compound  space group  lab value  functional  result
Rb2Tl2Se2S  No. 12  -  r²SCAN+rVV10 shifted to the HSE06 gap  optical constant n at 589 nm 1.97
Li2Mn2Cl7  No. 12  -  r²SCAN+U+rVV10 shifted to the HSE06 gap  optical constant n at 589 nm 1.09
CaMn2O4  Cmcm  CaMn2O4 (marokite, Pbcm): refractive index = 2.42 (at 589 nm, greatest principal value, approximate)  r²SCAN+U shifted to the HSE06 gap  optical constant n at 589 nm 2.01; direct optical absorption coefficient α at λ = 589 nm 6.8 per μm
AgPtH2Cl8  C2/m  -  r²SCAN+rVV10 shifted to the HSE06 gap  optical constant n at 589 nm 1.50
lithium nitridoferrate(II)  No. 2  -  r²SCAN shifted to the HSE06 gap  n at 589 nm along the indicatrix axis 7° from the crystallographic c axis 2.46; real part of the refractive index at 589 nm with the electric field 10° off the b axis 2.92; RI at 589 nm (almost normal to the bc plane) 3.60
Na2CaHgF8  No. 10  -  r²SCAN shifted to the HSE06 gap  optical constant n at 589 nm 1.39
PdPaBr6  No. 12  -  r²SCAN+rVV10 shifted to the HSE06 gap  optical constant n at 589 nm 2.10
C28H30N4O2S2  No. 2  -  r²SCAN+rVV10 shifted to the HSE06 gap  optical constant n at 589 nm 1.41
Sr2ZnRhO5  No. 36  -  r²SCAN shifted to the HSE06 gap  optical constant n at 589 nm 1.71
Li2TlReCl8  No. 2  -  r²SCAN+rVV10 shifted to the HSE06 gap  optical constant n at 589 nm 1.93
Bi6CrO12  R-3  -  r²SCAN shifted to the HSE06 gap  optical constant n at 589 nm 1.86
FrNpF6  R-3  -  r²SCAN shifted to the HSE06 gap  refractive index perpendicular to the c axis at 589 nm 1.55; refractive index along the c axis at 589 nm 1.57